crystal & symmetry & case & theory & remark & result \\
\hline
Mg$_{2}$BiLuO$_{6}$ & P$\bar{1}$, No. 2 & - & DFT-r2SCAN & - & bulk modulus 121 GPa \\
GaCuTeSe & I2$_{1}$2$_{1}$2$_{1}$, No. 24 & - & r²SCAN+rVV10 & - & bulk modulus 64 GPa \\
In$_{16}$AuBa$_{24}$P$_{31}$ & P1, No. 1 & - & DFT-r2SCAN & - & density 4.76 g/cm³; energy above competing phases 19 meV/atom; cohesive energy 3.72 eV/atom \\
Mo$_{2}$Ti$_{6}$N$_{9}$ & Immm, No. 71 & - & DFT-r2SCAN & - & bulk modulus 275 GPa \\
Ti4Re2OsPd & P4/mmm & (112) surface & DFT-r2SCAN & - & surface energy 2.91 J/m2 \\
BeCdS$_{2}$ & P4$_{1}$2$_{1}$2, No. 92 & P$_\text{S}$ defect & the study of a defect (r²SCAN+rVV10, along one configuration coordinate) & - & defect's Huang-Rhys factor 13.8; room-temperature width of the acceptor's emission band 0.42 eV \\
HfY$_{2}$CaSe$_{6}$ & Fdd2, No. 43 & - & r²SCAN+rVV10 & - & density 5.29 g/cm³; energy above competing phases 52 meV/atom; cohesive energy 5.36 eV/atom \\
Cs$_{3}$BSe$_{3}$ & R$\bar{3}$c, No. 167 & - & DFT-r2SCAN & - & shear modulus 6 GPa; Young's modulus 15 GPa \\
In$_{3}$AgSb$_{2}$Te$_{2}$ & P$\bar{4}$m2, No. 115 & - & r²SCAN+rVV10 & - & formation energy -0.26 eV/atom \\
Al$_{2}$Ir$_{4}$Ta$_{3}$Sb$_{3}$ & P$\bar{4}$2m, No. 111 & (221)-oriented surface & r²SCAN+rVV10 & may be polar & surface energy 2.10 J/m2 \\
wurtz-stannite FeCu$_{2}$SiS$_{4}$ & - & - & DFT-r2SCAN & - & formation energy -0.58 eV/atom \\
PbWNbTi & I4/mmm, No. 139 & - & DFT-r2SCAN & - & bulk modulus 106 GPa \\